Computed values

formula & space group & case & functional & remark & result \\
\hline
Ga3AlP3Sb & Pmm2 & neutral antisite Ga on the Sb sublattice, cell size N_atoms = 32 & PBEsol+D3 & doubtful: the moment doesn't fit the electron count, so bands are partly filled on this k-mesh & total spin magnetic moment of the cell 0.586 μ_B; maximum atom-resolved spin moment 0.052 μ_B \\
Cd2HgZn3S6 & P3m1 & Cu substituting for Zn (site 1 of 3), 1 in 12 & DD-RSH-CAM & doubtful & total spin magnetic moment of the cell 0.000 μ_B; maximum atom-resolved spin moment 0.075 μ_B \\
calcium chloride & P42/mnm & Ca-site In, 1 out of 8 & vdW-DF & - & total spin magnetic moment of the cell 0.999 μ_B; maximum atom-resolved spin moment 0.436 μ_B \\
MgSiO3 post-perovskite & Cmcm & As substituting for Si, 1 in 12 & r2SCAN+rVV10 & - & total spin magnetic moment of the cell 1 μ_B; maximum atom-resolved spin moment 0.211 μ_B \\
TaVO5 & P4/nmm & Ge substituting for V, 1 in 4 & DFT (PBEsol) & - & total spin magnetic moment of the cell 0.929 μ_B; maximum atom-resolved spin moment 0.071 μ_B \\
NiTi2O5 & Cmcm & neutral O vacancy defect (next to 1 Ni and 2 Ti), cell size N_atoms = 48 & DFT-LDA & - & total spin magnetic moment of the cell 10 μ_B; maximum atom-resolved spin moment 1.415 μ_B \\
manganese(II) oxide & R-3m & neutral Mn vacancy defect, 28-atom supercell at -3.6% (0001) epitaxial strain & DFT-LDA & - & total spin magnetic moment of the cell 3 μ_B; maximum atom-resolved spin moment 4.548 μ_B \\
Na8SbSe7 & P-6m2 & close dopant pair & DFT (PBEsol) & doubtful: the moment doesn't fit the electron count, so bands are partly filled on this k-mesh & total spin magnetic moment of the cell 1 μ_B; maximum atom-resolved spin moment 0.198 μ_B \\
Li2MnBr5 & Cm & Co substituting for Mn, 1 in 4 & r2SCAN+rVV10 & - & total spin magnetic moment of the cell 2 μ_B; maximum atom-resolved spin moment 3.852 μ_B \\
rock-salt barium oxide & Fm-3m & O-site Si, dopant: Si, 12.5% & MVS & - & total spin magnetic moment of the cell 2.008 μ_B; maximum atom-resolved spin moment 0.502 μ_B \\
CdI2-type nickel dioxide & - & Ni-site Na, 1 out of 9 & rVV10 & - & total spin magnetic moment of the cell 3 μ_B; maximum atom-resolved spin moment 0.345 μ_B \\
In2Ga2BAs5 & Cm & neutral In-on-As antisite (site 1 of 5), 50-atom cell & DFT-LDA & - & total spin magnetic moment of the cell 0.000 μ_B; maximum atom-resolved spin moment 0.000 μ_B \\
Ba2Se3S & P1 & Se-site As (site 2 of 3), 1 out of 18 & r2SCAN meta-GGA & - & total spin magnetic moment of the cell 1 μ_B; maximum atom-resolved spin moment 0.281 μ_B \\
LiUN2 & I41/amd & U-site Y, dopant: Y, 12.5% & HSE06 hybrid DFT & - & total spin magnetic moment of the cell 5 μ_B; maximum atom-resolved spin moment 1.054 μ_B \\
NbSeI3 & C2/c & Se-site Cl, 1 out of 8 & rVV10 & doubtful: it relaxed to a cell whose proportions differ from the given one's by over 8% & total spin magnetic moment of the cell 1 μ_B; maximum atom-resolved spin moment 0.284 μ_B \\
P2Se & P21/m & Se-site Sb, 1 out of 8 & rVV10 & doubtful & total spin magnetic moment of the cell 0.410 μ_B; maximum atom-resolved spin moment 0.079 μ_B \\
Ni2B2ClF9 & P1 & distant pair & DFT (PBEsol) & not the ground state & total spin magnetic moment of the cell 8 μ_B; maximum atom-resolved spin moment 1.686 μ_B; defect pairing energy (negative when pairing is favourable) 0.433 eV \\
TaOCl2Br & C2/m & Cl-site Se (2-fold site), 1 out of 12 & r2SCAN+D3(BJ) & - & total spin magnetic moment of the cell 1 μ_B; maximum atom-resolved spin moment 0.678 μ_B \\
GdTlS2 & R-3m & P substituting for S, 25% P & DFT (PBEsol) & doubtful & total spin magnetic moment of the cell 13.91 μ_B; maximum atom-resolved spin moment 6.919 μ_B \\
Ba2V3O9 & P21 & Bi substituting for V (site 3 of 3), 1 in 6 & DFT (PBEsol) & - & total spin magnetic moment of the cell 0.000 μ_B; maximum atom-resolved spin moment 0.000 μ_B \\
rock-salt tin selenide & - & Sn-site Ti, 1 out of 16 & r2SCAN meta-GGA & - & total spin magnetic moment of the cell 1.942 μ_B; maximum atom-resolved spin moment 1.539 μ_B \\
strontium carbonate & Imm2 & C-site B, 1 out of 8 & DFT-LDA & - & total spin magnetic moment of the cell 1 μ_B; maximum atom-resolved spin moment 0.414 μ_B \\
CdZnSi2As4 & I-4 & Zn-site Au, 1 out of 8 & optPBE-vdW & doubtful & total spin magnetic moment of the cell 0.214 μ_B; maximum atom-resolved spin moment 0.029 μ_B \\
tetragonal lead(II) oxide & - & Pb-site Ru, 1 out of 16 & mBEEF & - & total spin magnetic moment of the cell 2 μ_B \\
Zr2TiGeO8 & I-4 & Al substituting for Ge, 1 in 4 & SCAN+rVV10 & - & total spin magnetic moment of the cell 0.999 μ_B; maximum atom-resolved spin moment 0.090 μ_B \\
BaOsTeO6 & P312 & neutral O vacancy defect, cell size N_atoms = 27 & MVS & - & total spin magnetic moment of the cell 4 μ_B; maximum atom-resolved spin moment 1.864 μ_B \\
La2GeI2 & R-3m & Ge-site As, 1 out of 7 & rVV10 & doubtful & total spin magnetic moment of the cell 0.450 μ_B; maximum atom-resolved spin moment 0.013 μ_B \\
orthorhombic copper germanate & - & Ge-site Pd, dopant: Pd, 25% & rVV10 & not the ground state; doubtful: it relaxed to a cell whose proportions differ from the given one's by over 8% & total spin magnetic moment of the cell 0.517 μ_B; maximum atom-resolved spin moment 0.375 μ_B \\
Al6C3N2 & R-3m & Ir substituting for Al (next to 1 N), 1 in 24 & r2SCAN+D3(BJ)-ATM & doubtful: the moment doesn't fit the electron count, so bands are partly filled on this k-mesh & total spin magnetic moment of the cell 0.995 μ_B; maximum atom-resolved spin moment 0.312 μ_B \\
LaY2Sc3O9 & P1 & Y-site Ca (site 1 of 2), 1 out of 4 & mBEEF & - & total spin magnetic moment of the cell 1 μ_B; maximum atom-resolved spin moment 0.550 μ_B \\
calcium tungstate & I41/a & Ca-site Bi, 1 out of 8 & DFT-LDA & - & total spin magnetic moment of the cell 1.003 μ_B; maximum atom-resolved spin moment 0.228 μ_B \\
K2TiNbO6 & P4mm & neutral K vacancy defect (site 1 of 2), cell size N_atoms = 30 & HISS & - & total spin magnetic moment of the cell 4 μ_B; maximum atom-resolved spin moment 0.799 μ_B \\